DFT results

[r²SCAN+D3(BJ)] monoclinic Sb4SSeTe4 [Cm], free-standing 2D crystal, 2-layer slab (remark: doubtful): ionization potential = 4.46 eV
[HLE16] triclinic RbSnCl2I (110) [P-1], 18.4 Å slab: ionization potential = 7.53 eV
[GAM] triclinic LiCdBO3 (110) [P-1], 4.4 Å slab: ionization potential = 5.31 eV
[r2SCAN] AlSiO3 [P-31m], (10-10) surface, 12.3 Å film: ionization potential = 6.10 eV